{"compound": "Sc5S6", "space_group": "C2/m", "system": "Y substituting for Sc (site 3 of 3), 1 in 15", "method": "r²SCAN", "substitution energy E_sub [eV]": -0.20}
{"compound": "In3Cu2Co2Sb3", "space_group": "No. 156", "system": "Ga dopant on a Co site (Ga_Co) (next to 1 Cu, 1 In and 6 Sb), on 1 of 6 sublattice sites", "method": "PET-OMat-S (machine-learned potential)", "substitution energy E_sub [eV]": 0.26}
{"compound": "LaRh6Ge3As", "space_group": "No. 187", "system": "Bi dopant on a Ge site (Bi_Ge), on 1 of 9 sublattice sites", "method": "HSE", "substitution energy E_sub [eV]": 1.82}
{"compound": "Hf3Ta4NbC8", "space_group": "No. 10", "system": "B dopant on a C site (B_C) (next to 3 Hf, 1 Nb and 2 Ta), on 1 of 16 sublattice sites", "method": "GGA-PBEsol", "substitution energy E_sub [eV]": 0.53}
{"compound": "NpOSe", "space_group": "P4/nmm", "system": "As substituting for Se, 1 in 8", "method": "HSE", "remark": "doubtful: it includes the strain energy of another functional's geometry", "substitution energy E_sub [eV]": -1.28}
{"compound": "Cr2NiB2", "space_group": "No. 127", "system": "C dopant on a B site (C_B), on 1 of 16 sublattice sites", "method": "r²SCAN", "substitution energy E_sub [eV]": 1.39}
{"compound": "Cu2GeS3", "space_group": "Imm2", "system": "Pb substituting for Ge, 1 in 5", "method": "MACE-MPA-0 (machine-learned potential)", "substitution energy E_sub [eV]": 0.70}
{"compound": "half-Heusler TaCoSn", "system": "Al dopant on a Sn site (Al_Sn), on 1 of 8 sublattice sites", "method": "SevenNet-0 (machine-learned potential)", "substitution energy E_sub [eV]": -0.33}
{"compound": "TaW3", "space_group": "No. 123", "system": "Zr dopant on a Ta site (Zr_Ta), on 1 of 8 sublattice sites", "method": "r²SCAN", "substitution energy E_sub [eV]": 0.88}
{"compound": "InBi", "space_group": "P4/nmm", "system": "Zr substituting for In, 1 in 16", "method": "HSE", "remark": "doubtful: it relaxed to a cell whose proportions differ from the given one's by over 8%", "substitution energy E_sub [eV]": 0.02}
{"compound": "Hf2TiTaN", "space_group": "No. 123", "system": "Nb dopant on a Hf site (Nb_Hf), on 1 of 12 sublattice sites", "method": "WC", "remark": "doubtful: it includes the strain energy of another functional's geometry", "substitution energy E_sub [eV]": 0.32}
{"compound": "Cd2Zn2Se3Te", "space_group": "No. 5", "system": "I dopant on a Te site (I_Te), on 1 of 4 sublattice sites", "method": "HSE", "remark": "doubtful: it includes the strain energy of another functional's geometry", "substitution energy E_sub [eV]": 1.28}